TaWCN (Pmm2), spin-orbit: if heavy; the Boltzmann equation for a metal (on r2SCAN's electron-phonon coupling, with PBEsol's spin-orbit correction); phonon-limited resistivity at 300 K: 24.89 μΩ cm; phonon-limited resistivity at 300 K along the best direction in r2SCAN, with any correction for spin-orbit coupling: 21.15 μΩ cm; ratio of the highest to the lowest resistivity by direction in r2SCAN, with any correction for spin-orbit coupling: 1.69; mean free path of electrons at 300 K in r2SCAN, with any correction for spin-orbit coupling: 38.1 nm; Drude lifetime of the electrons at 300 K in r2SCAN, with any correction for spin-orbit coupling: 59.1 fs; resistivity at 300 K of a square wire 8 nm wide in r2SCAN, with any correction for spin-orbit coupling: 57.8 μΩ cm
HgTaO3 (P-4c2); HSE; theoretical least direct gap: 4.48 eV